Crystal, Case, Theory, Remark, Result
gas-phase reaction Pt(CO)3(PEt3) → Pt(CO)3 + PEt3, -, PBE0-D3(BJ), -, reactant Pt-P distance to the leaving group 2.351 Å; overall Wiberg-Mayer bond order between the leaving ligand and the rest of the complex 0.36; inverse compliance constant of the breaking bond 141 N/m; Bader fragment charge of the leaving ligand before dissociation 0.37 e; unrelaxed electronic dissociation energy 199 kJ mol⁻¹
gas-phase reaction WF6 + Si(OH)(CH3)(OSiH3)2 → W(OSi(CH3)(OSiH3)2)F5 + HF, second reactant: a molecular model of a silanol beside a methyl; surface modeled: a low-k organosilicate, PW6B95-D3(BJ)//ωB97X-D3(BJ), not checked against measurements, ΔH_rxn at 298 K -30.2 kJ mol⁻¹